Computed values

Compound & System & Functional & Remark & Shortest bond length O-Al [Å] & Longest bond length O-Al [Å] \\
\hline
amorphous Al₂O₃ surface with F at an areal density of 7.2 atoms/nm² & surface O atom (bonded to 3 Al; 2.4 Å below the adsorbate-free surface's top heavy atom) beside intact adsorbed MgCp2, coverage 0.90 per nm² & r2SCAN+rVV10 & one small patch, and a learned potential made the glass; the surface is metastable, as it has a lower form; partly dissociated, with a bond stretched by over 18%; a bond of the surface opens & 1.75 & 2.00 \\